Compound  Symmetry  Case  Theory  Incompressibility [GPa]  observed
In<sub>3</sub>Ga<sub>2</sub>AlSb<sub>6</sub>  #156  P3m1 chemical order, 25% hetero-pairs  MACE-MPA-0 (machine-learned potential)  44  -
hexagonal diamond Sn  -  -  DFT-PBE  35  Sn (tetragonal, I41/amd): bulk modulus = 55.4 GPa (298 K)
Hf<sub>3</sub>V<sub>5</sub>N<sub>8</sub>  #25  -  PET-OMat-S (machine-learned potential)  272  -
YAlO3  Imma  -  SevenNet-0 (machine-learned potential)  182  YAlO3 (GdFeO3-type perovskite, Pnma): bulk modulus = 192 GPa (isothermal, from high-pressure compression)